Calculated properties

| compound | space group | case | theory | remark | result |
|---|---|---|---|---|---|
| WMnFeAl(110) surface | F$\bar{4}$3m | 8.2 Å slab | PBEsol | - | density of states within about 0.2 eV of the Fermi energy 0.842 states/eV per atom; degree of spin polarisation around E$_{F}$ -28.91 %; maximum local spin moment 2.436 μ_B |
| MoIr8 | I4/mmm | (100) surface, 8.1 Å film | SG4 | - | density of states within about 0.2 eV of the Fermi energy 1.037 states/eV per atom |
| InSn(001) surface | Pmmn | 13.4 Å slab | r²SCAN | - | density of states within about 0.2 eV of the Fermi energy 0.394 states/eV per atom |
| Au2Zn3 | P-3m1 | - | PBEsol | - | density of states within about 0.2 eV of the Fermi energy 0.305 states/eV per atom |
| Ti$_{2}$V$_{2}$C$_{3}$(001) surface | C2/m | 4.9 Å slab | HSE06 | doubtful: a missing or small moment may come from starting with too little spin, or none | density of states within about 0.2 eV of the Fermi energy 0.456 states/eV per atom |
| SrPtGa3 | I4mm | (100) surface, 6.5 Å film | HSE06 | doubtful | density of states within about 0.2 eV of the Fermi energy 0.342 states/eV per atom |
| Ti$_{2}$PtNi$_{2}$(100) surface | P4/mbm | 6.7 Å slab | HSE06 | - | density of states within about 0.2 eV of the Fermi energy 0.354 states/eV per atom |
| Ti$_{3}$Te$_{4}$ | - | (110) thin film, approximately 7 Å thick, with Se on the outermost Te sites | r²SCAN | - | density of states within about 0.2 eV of the Fermi energy 0.507 states/eV per atom; degree of spin polarisation around E$_{F}$ -3.11 %; maximum local spin moment 0.909 μ_B |
| La2Cu2O5 | Pbam | (100) surface, 10.8 Å film | rev-vdW-DF2 | - | density of states within about 0.2 eV of the Fermi energy 0.380 states/eV per atom |
| Pd$_{3}$Se$_{2}$(100) surface | Cmcm | 3.6 Å slab | vdW-DF-C09 | - | density of states within about 0.2 eV of the Fermi energy 0.622 states/eV per atom |
| Hf6C3N2O | C2/m | (100) surface, 13.7 Å film | r²SCAN | - | density of states within about 0.2 eV of the Fermi energy 0.223 states/eV per atom |
| TiTaNb$_{2}$N$_{4}$(110) surface | P4mm | 6.5 Å slab | r2SCAN+D3(BJ)-ATM | - | density of states within about 0.2 eV of the Fermi energy 0.351 states/eV per atom |
| Heusler ScPd$_{2}$Ga(110) surface | - | 6.7 Å slab | HSE06 | - | density of states within about 0.2 eV of the Fermi energy 0.524 states/eV per atom |
| Sc$_{3}$GeN | P4/mbm | - | HSE06 | - | density of states within about 0.2 eV of the Fermi energy 0.703 states/eV per atom |
| LiVTiSe$_{4}$ | Cm | - | MS-PBEl | - | density of states within about 0.2 eV of the Fermi energy 0.213 states/eV per atom; degree of spin polarisation around E$_{F}$ 68.36 %; maximum local spin moment 1.765 μ_B |
| Au$_{5}$Cu | - | (100) thin film, approximately 10 Å thick, with Zn on the outermost Au sites | r²SCAN | doubtful | density of states within about 0.2 eV of the Fermi energy 0.352 states/eV per atom |
| Ta$_{8}$Ni | I4/mmm | - | HSE06 | - | density of states within about 0.2 eV of the Fermi energy 0.632 states/eV per atom |
| ScHfRuCo(110) surface | F$\bar{4}$3m | 8.9 Å slab | HSE06 | - | density of states within about 0.2 eV of the Fermi energy 0.523 states/eV per atom |
| Sc$_{4}$AsTe$_{3}$(100) surface | I4/mmm | 8.5 Å slab | PBEsol | doubtful | density of states within about 0.2 eV of the Fermi energy 0.603 states/eV per atom |
| WPt$_{12}$(001) surface | Im$\bar{3}$ | 3.7 Å slab | r²SCAN | - | density of states within about 0.2 eV of the Fermi energy 1.510 states/eV per atom |
| Ni3Cu | C2/m | (010) surface, 7.4 Å film | HISS | doubtful: the run may have ended in a false, metastable or unconverged electronic or spin state | density of states within about 0.2 eV of the Fermi energy 0.263 states/eV per atom; degree of spin polarisation around E$_{F}$ 3.43 %; maximum local spin moment 0.995 μ_B |
| ZrPt7Ge2 | I4/mmm | (100) surface, 6.0 Å film | r²SCAN | - | density of states within about 0.2 eV of the Fermi energy 0.477 states/eV per atom |
| Mg$_{6}$RhBi$_{2}$(10$\bar{1}$0) surface | P$\bar{6}$2m | 7.0 Å slab | optB88-vdW | - | density of states within about 0.2 eV of the Fermi energy 0.241 states/eV per atom |
| Sc4CoCu3 | P4/mmm | (110) surface, 11.2 Å film | PBEsol | - | density of states within about 0.2 eV of the Fermi energy 0.841 states/eV per atom; maximum local spin moment 0.000 μ_B |